First-principles data

product complex of the gas-phase abstraction Ni(tmeda)Cl2 + OH → Ni(CH3N(CH2)CH2CH2N(CH3)CH3)Cl2 + H2O, doublet; tmeda: tetramethylethylenediamine; ωB97X-D3(BJ) (remark: spin-contaminated); C-H distance (bond that the reaction breaks) 3.25 Å; C-H Mayer bond order (bond that the reaction breaks) 0.00; O-H distance (bond that the reaction forms) 0.97 Å; O-H Mayer bond order (bond that the reaction forms) 0.93
the gas-phase abstraction Rh(cod)Cp + Br → Rh(cyclo[CH2CH2CHCHCH2CHCHCH])Cp + HBr, cod: 1,5-cyclooctadiene; ωB97X-D3(BJ); C-H distance (reacting bond in the first reactant) 1.10 Å; C-H Mayer bond order (reacting bond in the first reactant) 0.93; Hirshfeld charge on the Rh in the first reactant 0.35 e; Hirshfeld charge on the C at the reaction site in the first reactant -0.08 e
transition state of the gas-phase abstraction Mo((CH3)3CN)2Cl2 + OH → Mo(CH3C(CH2)(CH3)N)((CH3)3CN)Cl2 + H2O, doublet path; ωB97X-D3(BJ); C-H distance (breaking bond) 1.23 Å; C-H Mayer bond order (breaking bond) 0.67; O-H distance (forming bond) 1.30 Å; O-H Mayer bond order (forming bond) 0.41
vapor-phase oxidative addition (OA) step Ru(CH2CHCHCH2)(CO)2 + CH4 → RuH(CH2CHCHCH2)(CH3)(CO)2; ωB97X-D3(BJ) (remark: a species has a lower, rearranged form; the path may end in a higher isomer of the product); C-H distance (broken bond, in the product) 3.74 Å; C-H Mayer bond order (broken bond, in the product) 0.02; Ru-C distance (new bond in the product) 2.21 Å; Ru-C Mayer bond order (new bond in the product) 0.83; Ru-H distance (new bond in the product) 1.62 Å; Ru-H Mayer bond order (new bond in the product) 0.73
abstraction reaction Ni(TMEDA)Cl2 + O -> Ni(CH3N(CH2)CH2CH2N(CH3)CH3)Cl2 + OH (gas phase), tmeda: tetramethylethylenediamine; ωB97X-D3(BJ); C-H distance (reacting bond in the first reactant) 1.10 Å; C-H Mayer bond order (reacting bond in the first reactant) 0.94; Hirshfeld charge on the Ni in the first reactant 0.28 e; Hirshfeld charge on the C at the reaction site in the first reactant -0.06 e
reactant complex of the gas-phase abstraction Pt(MeCp)(CH3)3 + Br → Pt(cyclo[C(CH2)CHCHCHCH])(CH3)3 + HBr, doublet; ωB97X-D3(BJ); C-H distance (bond that the reaction breaks) 1.11 Å; C-H Mayer bond order (bond that the reaction breaks) 0.93; Br-H distance (bond that the reaction forms) 3.12 Å; Br-H Mayer bond order (bond that the reaction forms) 0.00
homogeneous gas reaction Sn(CH3)4 + Cl → Sn(CH2)(CH3)3 + HCl (abstraction by Cl); ωB97X-D3(BJ); C-H distance (reacting bond in the first reactant) 1.10 Å; C-H Mayer bond order (reacting bond in the first reactant) 0.95; Hirshfeld charge on the Sn in the first reactant 0.52 e; Hirshfeld charge on the C at the reaction site in the first reactant -0.26 e
gas-phase abstraction Rh(MeCp)(chd) + NH2 → Rh(cyclo[CH2CHCHCHCHCH])(MeCp) + NH3, chd: 1,3-cyclohexadiene; ωB97X-D3(BJ); C-H distance (reacting bond in the first reactant) 1.11 Å; C-H Mayer bond order (reacting bond in the first reactant) 0.94; Hirshfeld charge on the Rh in the first reactant 0.33 e; Hirshfeld charge on the C at the reaction site in the first reactant -0.08 e